{"compound": "orthorhombic MgZn2O3", "space_group": "Imm2, No. 44", "method": "HSE06", "net moment [μB per atom]": 0.00}
{"compound": "orthorhombic K3In2Te4", "space_group": "Pnnm, No. 58", "method": "r2SCAN+rVV10", "density [g/cm³]": 4.19, "energy above competing phases [meV/atom]": 53, "cohesive energy [eV/atom]": 2.90, "states at Fermi level [per eV per atom]": 0.15}
{"compound": "RhInSb", "space_group": "F-43m", "system": "(111) surface", "method": "RPBE", "adsorption energy of H by RPBE [eV]": -0.12, "adsorption energy of OH by RPBE [eV]": 0.28, "adsorption energy of H less that of OH by RPBE [eV]": -0.40}
{"compound": "ZnIn2SnO6", "space_group": "R3", "method": "HSE06 with spin-orbit coupling where it matters, at 300 K", "density-of-states mass of the holes in HSE06 [mₑ]": 12.08}
{"compound": "orthorhombic Zn3N4Se", "space_group": "Pmn2_1, No. 31", "method": "r2SCAN", "volume [Å³ per atom]": 11.5}
{"compound": "monoclinic Sc2V3O8", "space_group": "C2/m, No. 12", "method": "HSE06", "net moment [μB per atom]": 0.00}
{"compound": "orthorhombic V2Fe3Pt3(112)", "space_group": "Pmmm, No. 47", "method": "r2SCAN", "adsorption energy of F by r2SCAN [eV]": -1.468}
{"compound": "rhombohedral Mg2NiIrO6", "space_group": "R3, No. 146", "method": "r2SCAN", "net moment [μB per atom]": 0.10}
{"compound": "triclinic BC18O2F15", "space_group": "P-1, No. 2", "method": "r2SCAN+rVV10", "bulk modulus [GPa]": 13}
{"compound": "monoclinic Ba3Sb2S7", "space_group": "C2/c, No. 15", "method": "r2SCAN+rVV10", "volume [Å³ per atom]": 28.9}
{"compound": "SrNi4Sn2", "space_group": "I4/mcm", "system": "(101) surface, no spin", "method": "PBEsol", "surface energy [J/m²]": 1.31}
{"compound": "orthorhombic ordered Mg0.5Cd0.5Se", "space_group": "Pna2_1, No. 33", "method": "r2SCAN+rVV10", "net moment [μB per atom]": 0.00}
{"compound": "tetragonal Zn2SiS4(001)", "space_group": "I-4, No. 82", "method": "r2SCAN+rVV10", "surface energy [J/m²]": 0.77}
{"compound": "orthorhombic SrPb3S4", "space_group": "Cmmm, No. 65", "method": "HSE06+D3", "calculated least direct gap [eV]": 1.06, "density [g/cm³]": 6.78, "energy above competing phases [meV/atom]": 12}
{"compound": "monoclinic Ca3RuO6", "space_group": "P2_1/c, No. 14", "method": "r2SCAN+U", "remark": "the magnetic order is undecided", "net moment [μB per atom]": 0.20}
{"compound": "1T-NiTe2", "space_group": "P-3m1", "method": "r2SCAN+rVV10", "barrier to sliding [meV/Å²]": 7.45, "barrier to sliding, at the harder gap if there are two [meV/Å²]": 7.45}